Calculated properties

r2SCAN+rVV10 predicts that NiCp2 adsorbed on Si(111), with one H on each top Si atom (undissociated, 0.87 molecules/nm²) has a minimum nonbonded Ni(ads)···H(surf) distance of 3.24 angstrom.